Simulation summary

With PET-OMAD-S (machine-learned potential), we obtain for orthorhombic Ag₃BrI₂ in No. 44 a Voigt–Reuss–Hill shear modulus of 4.25 GPa, a Hill-averaged Young's modulus of 12.22 GPa, an isotropic Poisson ratio (VRH) of 0.437, a polycrystalline P-wave velocity of 2.589 km s⁻¹, a transverse sound velocity v_t of the polycrystalline aggregate of 0.866 km s⁻¹ and a Debye temperature derived from elastic moduli of 92.31 K.
Calculations on orthorhombic Sc₃Ir₂Cu in No. 65 with PET-OMat-S (machine-learned potential) yield a Voigt–Reuss–Hill shear modulus of 54.06 GPa, a Hill-averaged Young's modulus of 142.4 GPa, an isotropic Poisson ratio (VRH) of 0.317, a polycrystalline P-wave velocity of 4.609 km s⁻¹, a transverse sound velocity v_t of the polycrystalline aggregate of 2.386 km s⁻¹ and a Debye temperature derived from elastic moduli of 309.3 K.
With PET-OMat-S (machine-learned potential), we obtain for monoclinic Hf₃ZrNi₄Ge₄ in No. 6 a Voigt–Reuss–Hill shear modulus of 59.07 GPa, a Hill-averaged Young's modulus of 156.8 GPa, a highest phonon frequency at q = 0 for the cell used in the calculation of 278.9 cm^-1, a mixing enthalpy with respect to Pnma HfNiGe and Pnma ZrNiGe of 0.120 meV/atom, an isotropic Poisson ratio (VRH) of 0.328 and a polycrystalline P-wave velocity of 4.726 km s⁻¹.
With DFT-PBEsol, we obtain for orthorhombic ZnGaNS in No. 26 a Voigt–Reuss–Hill shear modulus of 56.38 GPa, a Hill-averaged Young's modulus of 146.1 GPa, an isotropic Poisson ratio (VRH) of 0.295, a polycrystalline P-wave velocity of 6.208 km s⁻¹, a transverse sound velocity v_t of the polycrystalline aggregate of 3.345 km s⁻¹ and a Debye temperature derived from elastic moduli of 451.5 K.
With MACE-MPA-0 (machine-learned potential), we obtain for hexagonal YPt₂Al in No. 194 a Voigt–Reuss–Hill shear modulus of 52.86 GPa, a Hill-averaged Young's modulus of 137.9 GPa, an elastic constant C11 of 198.5 GPa, an elastic constant C12 of 103.6 GPa, an elastic constant C13 of 71.82 GPa and an elastic constant C33 of 174.0 GPa.
Calculations on tetragonal Co₄CuAl₅ in No. 123 with MACE-MPA-0 (machine-learned potential) yield a Voigt–Reuss–Hill shear modulus of 93.63 GPa, a Hill-averaged Young's modulus of 238.5 GPa, an elastic constant C11 of 271.1 GPa, an elastic constant C12 of 125.2 GPa, an elastic constant C13 of 137.3 GPa and an elastic constant C33 of 239.0 GPa.
With MEAM (force field), we obtain for monoclinic Mn₅Fe₂ in No. 15 a Voigt–Reuss–Hill shear modulus of 37.27 GPa, a Hill-averaged Young's modulus of 102.9 GPa, an isotropic Poisson ratio (VRH) of 0.380, a polycrystalline P-wave velocity of 5.072 km s⁻¹, a transverse sound velocity v_t of the polycrystalline aggregate of 2.230 km s⁻¹ and a Debye temperature derived from elastic moduli of 325.3 K.
With MACE-MPA-0+D3(BJ) (machine-learned potential), we obtain for Ga6Al4As5P3Sb2 in C2 a Voigt–Reuss–Hill shear modulus of 35.05 GPa, a Hill-averaged Young's modulus of 91.40 GPa, a highest phonon frequency at q = 0 for the cell used in the calculation of 414.3 cm^-1, a mixing enthalpy with respect to Imm2 Ga₃Al₂P₄Sb and Imm2 Ga₃Al₂As₄Sb of 4.170 meV/atom, an isotropic Poisson ratio (VRH) of 0.304 and a Vickers hardness predicted by an empirical model of 5.293 GPa.